We ran RPBE//r²SCAN+rVV10 on the ligand transfer F* + SiCl(CH3)3 → Cl* + SiF(CH3)3, which hands Cl to a top Hf atom (originally bonded to 5 F and 1 O) on amorphous HfO2 with 6.7 F per nm² (1.19 nm² cell) (remark: not checked against measurements; one patch of a glass that a learned potential made; the surface is metastable, as it has a lower form) and found that its energy of the most strongly bound state found relative to the separated reactants is -0.12 eV and its reaction energy from the deepest bound state found to the separated products is 0.07 eV.

When the ligand transfer F* + SiCl2(CH3)2 → Cl* + SiFCl(CH3)2, which hands Cl to a top Al atom (originally bonded to 5 F) on α-AlF₃(01-12), five-coordinated site (1.92 nm^2 surface supercell) is calculated with rev-vdW-DF2//r²SCAN+rVV10 (remark: not checked against measurements), the energy of the most strongly bound state found relative to the separated reactants is -1.44 eV.

When the ligand transfer F* + WCl6 → Cl* + WFCl5, which hands Cl to a top Hf atom (originally bonded to 6 F) on HfF4(100) (1.52 nm² cell) is calculated with RPBE//r²SCAN+rVV10 (remark: not checked against measurements), the energy of the most strongly bound state found relative to the separated reactants is 0.52 eV and the reaction energy from the deepest bound state found to the separated products is -0.42 eV.

We ran ωB97M-V//r²SCAN+rVV10 on the ligand transfer F* + Al(CH3)3 → CH3* + AlF(CH3)2, which hands CH3 to a top Al atom (originally bonded to 2 O and 2 F) on F-terminated α-Al₂O₃(0001) (10.2 F/nm²) (1.37 nm^2 surface supercell) (remark: not checked against measurements; the starting site has a lower form) and found that its energy of the most strongly bound state found relative to the separated reactants is -2.42 eV and its reaction energy from the deepest bound state found to the separated products is 1.94 eV.